DFT results

Ba2CaPbTi4O12 (I4/mmm) / PBEsol0 (remark: doubtful: it includes the strain energy of another functional's geometry) / energy of mixing from BaCaTi2O6 and BaPbTi2O6 in the P4/mmm structure: 2.156 meV/atom